Calculated properties

AlPGeS [P3m1, #156]
functional: rVV10
volume: 23 Å³ per atom

YZr2Cu [P4mm]
functional: MACE-MPA-0 (machine-learned potential)
formation energy: -0.1 eV per atom

CaMgS$_{2}$O$_{8}$ [R$\bar{3}$, #148]
functional: PET-MAD-S 1.6+D3(BJ) (machine-learned potential)
remark: without LO-TO splitting
highest zone-center phonon frequency: 1177 cm⁻¹

VMo [Fd$\bar{3}$m, #227]
functional: HSE
volume: 14 Å³ per atom